{"compound": "Na4H2O", "space_group": "Pbam", "method": "r2SCAN shifted to the HSE06 gap", "static refractive index n(0)": 1.63, "ε_inf": 2.66, "n at 589 nm": 1.68, "birefringence in the long-wavelength limit": 0.050, "birefringence Δn at 589 nm": 0.058, "V-number": 16}
{"compound": "KNbV2O8 (potassium niobium vanadium oxide)", "space_group": "Pnma", "method": "r2SCAN shifted to the HSE06 gap", "static refractive index n(0)": 2.05, "ε_inf": 4.22, "n at 589 nm": 2.14, "birefringence in the long-wavelength limit": 0.036, "birefringence Δn at 589 nm": 0.032, "V-number": 18}
{"compound": "KMnBr3 (potassium manganese bromide)", "space_group": "Pnma", "method": "r2SCAN+U+rVV10 shifted to the HSE06 gap", "static refractive index n(0)": 1.85, "ε_inf": 3.43, "n at 589 nm": 1.89, "birefringence in the long-wavelength limit": 0.014, "birefringence Δn at 589 nm": 0.016, "V-number": 32}
{"compound": "C6H10BF4N3O2", "space_group": "P2_1", "method": "r2SCAN+rVV10 shifted to the HSE06 gap", "static refractive index n(0)": 1.60, "ε_inf": 2.56, "n at 589 nm": 1.62, "birefringence in the long-wavelength limit": 0.108, "birefringence Δn at 589 nm": 0.115, "V-number": 50}